DFT results

Calculations on monoclinic Zr5Se5O3 [Cm] with r2SCAN yield an average DOS within approximately ±0.4 eV of the Fermi level of 0.300 states/eV per atom.

With r2SCAN, we obtain for rhombohedral BiSc2Se (10-10) [R-3m] (4.6 Å thick layer) an average distance from each atom to its closest neighbor of 2.769 Å, a distance between the top and bottom atomic planes of the slab of 4.317 Å and a minimum distance between any two atoms of 2.619 Å.

Calculations on Sn substituting for Ge (site 1 of 3) in Sc2Pt3IrGe4 [C222] (1 in 12) with TM (remark: doubtful: it includes the strain energy of another functional's geometry) yield a substitution energy E_sub of 0.14 eV.

Calculations on Ir2NiO6 [P42/mnm] with PET-OMat-S (machine-learned potential) yield a volume per atom of 10.8 Å³/atom.

With BEEF-vdW, we obtain for Cd incorporated on the Ir sublattice in L10 IrV (1 in every 16 substituted) (remark: doubtful: it includes the strain energy of another functional's geometry) a substitution energy E_sub of 1.93 eV.

With LAK, we obtain for a neutral C self-interstitial in monoclinic Al3Nb2Hf4C3 [C2/c] (supercell of 24 atoms) an average DOS within approximately ±0.4 eV of the Fermi level of 0.333 states/eV per atom.

Calculations on rhombohedral ordered In0.5Ga0.5O (11-20) [R-3m] (4.5 Å thick layer) with HISS yield an electron affinity (EA) of 4.28 eV.

Calculations on a neutral Pd vacancy (site 2 of 5) in tetragonal InPd14Zr [P4/mmm] (32 atoms per supercell, pure elements as reference) with r2SCAN+SOC (remark: doubtful: it includes the strain energy of another functional's geometry) yield an E_form of 1.13 eV.

Calculations on a neutral Br-on-S antisite defect in orthorhombic LuSBr [Pmmn] (supercell of 24 atoms) with HSE06+D3(BJ) yield a computed maximum gap around the Fermi energy of 3.618 eV and a computed energy gap between occupied and unoccupied states of 0.000 eV.

With HSE06, we obtain for tetragonal PtSe [P42/m] a calculated density of 11.59 g/cm^3, an average distance from each atom to its closest neighbor of 2.433 Å, a cell length a of 6.736 Å, a c-axis lattice parameter of 6.925 Å and an average distance from Se to its 4 nearest neighbors of 2.446 Å.

With HISS, we obtain for orthorhombic ZnCa3O4 [Pmn21] a computed maximum gap around the Fermi energy of 4.716 eV and a computed energy gap between occupied and unoccupied states of 4.716 eV.

Calculations on a neutral In vacancy in In3Al3PAs5 [R3] (24-atom cell) with r2SCAN+D3(BJ) yield a maximum local spin moment of 0.412 Bohr magnetons.

Calculations on Ge substituting for Ru in RuO2 [P42/mnm] (1 in 8) with r2SCAN+D3(BJ)-ATM yield an average DOS within approximately ±0.4 eV of the Fermi level of 0.576 states/eV per atom.

Calculations on a neutral Ag-on-Mg antisite defect in tetragonal ZnAg3Sc2Mg2 [P-4m2] (supercell of 32 atoms) with HSE06 yield an average DOS within approximately ±0.4 eV of the Fermi level of 0.486 states/eV per atom.

Calculations on a neutral Pd self-interstitial in cubic Pd3Np [Pm-3m] (in the palladium-rich limit, using a cell of 32 atoms) with LDA (remark: doubtful: it includes the strain energy of another functional's geometry) yield an E_form of 1.15 eV.

Calculations on orthorhombic PdLa3 (110) [Cmcm] (7.3 Å thick layer) with r2SCAN yield a surface energy per unit area of 0.95 J m-2.